DFT results

[r²SCAN] AgGaSeS [I212121]: highest phonon frequency = 365 cm-1, highest longitudinal phonon frequency at gamma = 365 cm-1, mean phonon frequency = 165 cm-1, Debye temperature of the mean phonon frequency = 316 K, widest phonon gap = 34 cm-1, zero point energy = 30.6 meV/atom
[r2SCAN+U] rhombohedral MgFeO3 [R-3, #148]: highest phonon frequency = 657 cm-1, mean phonon frequency = 381 cm-1, Debye temperature of the mean phonon frequency = 731 K, widest phonon gap = 6 cm-1, zero point energy = 70.9 meV/atom, isochoric specific heat at 298 K = 0.729 J/(g K)